First-principles data

Formula; Symmetry; Case; Method; Remark; Result; experiment
monoclinic C₂H₆Zn; P2₁/c, no. 14; -; HSE06+D3(BJ); -; effective mass of electrons 1.05 m_e; -
SiTe; Cmc21; +0.75% uniaxial strain along [001]; TASK; -; hole effective mass mh* harmonically averaged over directions 0.678 m_e; -
rhombohedral LaHI₂; R3m, no. 160; -; r2SCAN+D3(BJ); -; frequency of the lowest Γ-point optical mode (negative values denote imaginary frequencies) 71.67 cm⁻¹; -
hexagonal Zr₃Pd₂NiAl₃; P6̄2m, no. 189; uniaxial ε_[112̄0] = +1%, ε⊥ = 0; SevenNet-0 (machine-learned potential); doubtful: it relaxed to a cell whose proportions differ from the given one's by over 8%; "E(ε) − E(0) 0.792 meV per atom; uniaxial stress σ (positive in tension) 1.459 GPa"; -
Cs3Ag2I; P4/mmm; -; LDA; doubtful: it relaxed to a cell whose proportions differ from the given one's by over 8%; enthalpy of formation -0.56 eV per atom; -
Cs2AuAs; Cmcm; on the lattice of Cs2AuSb; evGW0@r2SCAN; -; calculated Eg^dir 1.417 eV; -
Y4Cu2ZnGa; R-3m; -; PBEsol; -; "DOS within ~0.2 eV of EF 0.941 states/eV per atom; Voigt–Reuss–Hill shear modulus 32.20 GPa; Hill-averaged Young's modulus 84.24 GPa; single-crystal elastic constant C11 121.2 GPa; single-crystal elastic constant C12 52.33 GPa; single-crystal elastic constant C13 47.67 GPa"; -
tetragonal CaMnSb₂; P4/nmm, no. 129; (001) in-plane biaxial strain of +3%, no out-of-plane cell relaxation; Hartree-Fock; -; maximum spin magnetic moment on a single atom 4.729 μ_B; -
tetragonal FeGaO₄; I4₁md, no. 109; -1.6% biaxial strain parallel to (001); HSE06; -; "calculated Eg^dir 1.316 eV; maximum spin magnetic moment on a single atom 2.612 μ_B"; -
rhombohedral SnGe₃O₆; R3, no. 146; -; LDA; -; effective mass of electrons 1.17 m_e; -
cubic BeMg₃S₄; P4̄3m, no. 215; -; HSE06; -; "calculated Eg^dir 4.652 eV; hole effective mass mh* harmonically averaged over directions 0.715 m_e"; -
tetragonal MgAg₂GeSe₄; I4̄2m, no. 121; -; r²SCAN; -; cell volume per atom 25.8 Å³/atom; -
monoclinic Mg₂Cu₄SiGeS₆Se₂; Cm, no. 8; at 5 GPa; HSE06; -; "calculated Eg^dir 2.303 eV; hole effective mass mh* harmonically averaged over directions 0.566 m_e"; -
tetragonal AgInGeS₄; I4̄, no. 82; -; HSE06; -; calculated Eg^dir 2.896 eV; -
orthorhombic BaFePtP₂; F222, no. 22; -3% [110] uniaxial strain; HSE06; doubtful: it relaxed to a cell whose proportions differ from the given one's by over 8%; cell volume per atom 20.2 Å³/atom; -
orthorhombic Co₃Si; Cmcm, no. 63; -; LDA; -; magnetic moment 0.73 μB per atom; -
orthorhombic GaAlPAs; Pmm2, no. 25; at 3 GPa; EV93; -; "average ε∞ 8.905; static refractive index n(0) averaged over directions 2.984"; -
orthorhombic CBr₄N₂S₃; Pna2₁, no. 33; at 2 GPa; HSE06+D3(BJ); -; "calculated Eg^dir 2.163 eV; hole effective mass mh* harmonically averaged over directions 2.049 m_e"; -
PdSe2; P21/c; -1% biaxial strain in the (010) plane; optB88-vdW; -; "E(ε) − E(0) 1.542 meV per atom; mean biaxial stress (tension positive) -1.063 GPa"; -
rhombohedral BiTlF₆; R3̄, no. 148; -; PBEsol; doubtful: it relaxed to a cell whose proportions differ from the given one's by over 8%; effective mass of electrons 0.69 m_e; -
CaFeIrGe2; I-4m2; -; PBEsol; -; magnetic moment 0.16 μB per atom; -
monoclinic HfTiS₃Se; Cm, no. 8; shear strain of +5.4% between the [001] and [010] directions; evGW@r2SCAN; -; calculated Eg^dir 1.284 eV; -
orthorhombic Na₂SiAsP; Ima2, no. 46; -; PET-OMAD-S (machine-learned potential); -; "Voigt–Reuss–Hill shear modulus 14.93 GPa; Hill-averaged Young's modulus 38.50 GPa; Poisson's ratio (Voigt–Reuss–Hill average) 0.290; longitudinal wave speed cL in a polycrystal 4.376 km/s; polycrystalline transverse sound velocity 2.381 km/s; Debye temperature from elastic constants 279.3 K"; -
hexagonal LaCo₄B; P6/mmm, no. 191; spin-restricted; PBEsol; -; "DOS within ~0.4 eV of EF 1.538 states/eV per atom; energy difference ΔE relative to the calculation started from ferromagnetic (FM) order 54.26 meV per Co atom"; -
CuZn; Pmmn; -; HSE06; doubtful: it relaxed to a cell whose proportions differ from the given one's by over 8%; calculated bandgap 0.00 eV; CuZn (Pm-3m): band gap 0 eV (metallic, no gap)
MgBi2O6; P42/mnm; -; HSE06; -; calculated bandgap 1.04 eV; optical gap 1.61 eV (diffuse reflectance)
triclinic C₁₅H₃₀InN₃O₃S₃; P1̄, no. 2; -; HSE12; -; calculated Eg^dir 5.294 eV; -
tetragonal Ba₂AlO₄; I4/mmm, no. 139; -; SevenNet-l3i5 (machine-learned potential); -; enthalpy of formation -2.54 eV per atom; -
tetragonal RbNa₂VO₄; I4̄2m, no. 121; constrained to the KNa₂VO₄ lattice; HSE06; -; calculated bandgap 5.61 eV; -
tetragonal Ga₃In₂P₂Sb₃; I4̄m2, no. 119; -; r²SCAN; -; enthalpy of formation -0.24 eV per atom; -
orthorhombic LaY₂O₄; Cmcm, no. 63; -; SevenNet-0 (machine-learned potential); -; "Voigt–Reuss–Hill shear modulus 36.08 GPa; Hill-averaged Young's modulus 98.02 GPa; Poisson's ratio (Voigt–Reuss–Hill average) 0.358; longitudinal wave speed cL in a polycrystal 5.244 km/s; polycrystalline transverse sound velocity 2.463 km/s; Debye temperature from elastic constants 333.3 K"; -
monoclinic ZrWS₃Se; Pm, no. 6; +4.5% [001] uniaxial strain; HSE06; -; DOS within ~0.2 eV of EF 0.293 states/eV per atom; -